Calculated properties

amorphous InGaZnO4, Ga atom (bonded to 6 O; 3.99 Å from the defect) at an O vacancy (charge 0; the missing O was bonded to 1 In, 1 Ga and 1 Zn; nearest metals In at 1.4 Å, Ga at 1.6 Å, Zn at 2.3 Å, Zn at 2.8 Å and Zn at 3.0 Å) by HSE06 on r2SCAN geometries (remark: such values missed their lab check; a learned potential made the glass) => ⁷¹Ga NMR quadrupolar coupling parameter C_Q 11.2 MHz